Computed values

* Ba3Al2Si2 (space group Immm), neutral vacant Ba site, site 4j at 0.5 0 0.18, Ba-rich: r2SCAN formation energy 2.09 eV
* CrF5 (space group Pbcm), neutral vacant Cr site, Cr-rich: r2SCAN+U+rVV10 formation energy 13.80 eV